First-principles data

[GGA-PBE] TiSn₂S₆, ultrathin sheet: formation energy per atom = -0.65 eV atom⁻¹
[SevenNet-l3i5 (machine-learned potential)] HfZr₂O₆ in #71: formation energy per atom = -3.34 eV atom⁻¹
[GGA-PBE] Cd2SSe in P4/mmm: formation energy per atom = -0.48 eV atom⁻¹
[SevenNet-l3i5 (machine-learned potential)] HfSi₂C₃ in #156: formation energy per atom = 0.18 eV atom⁻¹
[MS2] BaPd₂As₂ in #12 (remark: doubtful: it includes the strain energy of another functional's geometry): formation energy per atom = -0.76 eV atom⁻¹
[MACE-MPA-0 (machine-learned potential)] CuZn₇O₈ in #38: formation energy per atom = -1.43 eV atom⁻¹
[GGA-PBE] Ni₂AuSn in #216: formation energy per atom = 0.03 eV atom⁻¹
[PET-OMAD-S (machine-learned potential)] HfWSiGe in #47: formation energy per atom = -0.15 eV atom⁻¹